Simulation summary

tetragonal PbTiO$_{3}$ [#99], substitutional carbon impurity at the titanium site (CTi), with the pure elements as reservoirs
functional: r2SCAN with HSE06 band edges
remark: not checked against measurements
formation energy with Fermi level in mid gap: 6.96 eV
most stable charge with Fermi level in mid gap: 0.00 e

polar orthorhombic HfO$_{2}$ with both Si substitution (3.12% of cation sites) and uncompensated O-site vacancies (3.12% of O sites), stress-free, one quasi-random Hf31SiO62 cell
functional: HSE06 on r2SCAN+rVV10 geometries
remark: not checked against measurements
theoretical band gap (counting any defect levels): 2.10 eV

3R-MoS$_{2}$ [#160], substitutional phosphorus impurity at the sulfur site (PS), on the 3a site with 3 Mo neighbours at a mean 2.40 Å
functional: hybrid DFT (HSE06)
remark: may be too deep; not checked against measurements
transition level above valence band (0/-1): 0.10 eV
transition level below conduction band (0/-1): 1.23 eV

TaCl3 adsorbed on Al-terminated Al3Ta(110)
functional: detailed balance with unit sticking on RPBE//rev-vdW-DF2
remark: the same calculation in rev-vdW-DF2 missed its lab check on binding energies; may be bound too weakly, as this method favours another spin
log10 of the desorption rate constant in s⁻¹ (200 °C): -12.0
log10 of the desorption rate constant in s⁻¹ (300 °C): -7.0
log10 of the desorption rate constant in s⁻¹ (400 °C): -3.5

gas-phase ion-pair formation e⁻ + HfCp2Br → HfCpBr⁺ + Cp⁻ + e⁻
functional: PBE0-D3(BJ)//ωB97X-D3(BJ)
remark: not checked against measurements
thermochemical threshold energy at 0 K: 9.23 eV

monoclinic (P21/c) HfO2 with V on 12.5% of the cation sites and compensating vacancies on 3.12% of the cation sites, stress-free, one quasi-random Hf27V4O64 cell
functional: r2SCAN+rVV10
effective coordination number of V: 4.1
mean bond length of V: 1.776 Å
effective coordination number of Hf: 6.5
mean bond length of Hf: 2.115 Å
effective coordination number of O: 2.9
mean bond length of O: 2.047 Å

AlN, aluminum–nitrogen divacancy (VAl–VN), in its lowest form at each charge
functional: DFT (r2SCAN)
remark: not checked against measurements
relaxation volume (charge -2, Fermi level at the valence band top): 1.4 Å³
relaxation volume (charge -2, Fermi level at the conduction band bottom): -12.1 Å³
slope of the formation energy with tensile biaxial strain in the (001) plane (charge -2, Fermi level at the valence band top): -284 meV/%
slope of the formation energy with tensile strain under uniaxial stress along [100] (charge -2, Fermi level at the valence band top, minimum over orientations): -111 meV/%
slope of the formation energy with tensile strain under uniaxial stress along [100] (charge -2, Fermi level at the valence band top, maximum over orientations): -82 meV/%

gas-phase dissociative electron attachment e⁻ + Zr(OEt)3 → Zr(OEt)2⁻ + OEt
functional: ωB97M-V//ωB97X-D3(BJ)
remark: not checked against measurements; a structure keeps a stray imaginary mode
thermochemical threshold energy at 0 K: 4.45 eV

Al4Ca [I4/mmm], Al on Ca's site paired with one Ca vacancy
functional: DFT-PBEsol
remark: not checked against measurements
binding energy (positive if they attract) (Ca vacancy and Al on Ca's site): -0.02 eV

amorphous InGaZnO$_{4}$ with a low mass density of 5.24 g cm⁻³, O atom (neighbours Ga at 1.81 Å (which has 4 O), Zn at 1.93 Å (5 O), In at 2.20 Å (4 O); 2.78 Å from the defect) at interstitial H (charge -1; as H on metal; nearest metals In at 1.8 Å, In at 2.8 Å, Ga at 3.0 Å, Zn at 3.2 Å and In at 3.3 Å)
functional: DFT (r2SCAN)
remark: such values missed their lab check; a learned potential made the glass; usually not the lowest form at this charge; includes a lasting rearrangement of the glass
quadrupole coupling C_Q of ¹⁷O: 4.27 MHz
field-gradient asymmetry η: 0.78

InEt3 adsorbed on hydroxylated wurtzite ZnO(10-10), with 3.0 terminal OH, 3.0 bridging OH and 3.0 H2O per nm², coverage 0.75 per nm², intact
functional: r2SCAN+rVV10
shortest bond from adsorbate In to surface O: 2.29 Å
largest change in In-C bond length on adsorption: 0.033 Å

OH-terminated amorphous HfO$_{2}$ (6.7 OH nm⁻²), reaction AsH3 → AsH2* + H*, 1.19 nm² cell
functional: r2SCAN+rVV10
remark: this method missed its lab check on barriers; one patch of a glass that a learned potential made
activation barrier (from the adsorbed state): 1.99 eV
transition-state energy (relative to the separated reactants): 1.46 eV